{"formula": "CH3Cl3Sn", "sg": "Pnma", "xc": "rVV10", "electron effective mass [m0]": 0.67}
{"formula": "Ag2GeS3", "sg": "Cc", "case": "-3% biaxial strain in the (001) plane", "xc": "r2SCAN", "electron effective mass [m0]": 0.16}
{"formula": "PtRaCl6", "sg": "R-3m", "xc": "BEEF-vdW", "remark": "doubtful", "electron effective mass [m0]": 0.71}
{"formula": "TiAlLaO5", "sg": "C2/c", "case": "-3% biaxial strain in the (001) plane", "xc": "PBEsol", "remark": "doubtful", "electron effective mass [m0]": 3.37}